According to r²SCAN, Sc4Ag4AlGa3 [Imm2] (remark: doubtful: the cell and its end members may not have kept one structure) has an enthalpy of mixing ΔH_mix from the P-6m2 end members ScAgGa and ScAgAl of -1.630 meV per atom.